First-principles data

With r2SCAN, we obtain for the Nb 3d core level of R-niobia [C2/m] (reference: niobium, in space group 229) a binding energy EB (E_VBM = 0) of 204.97 eV, a core-electron binding energy shift (ΔCEBE) of 2.67 eV, an initial-state shift of 0.77 eV and a screening contribution to the core-level shift of 1.89 eV.